Calculated properties

crystal  symmetry  case  functional  volume [Å³/atom]
HfTi4N5  #87  +2% [001] uniaxial strain  MACE-MPA-0 (machine-learned potential)  10.2
B3NP2  #156  -  PET-OMAD-S (machine-learned potential)  9.7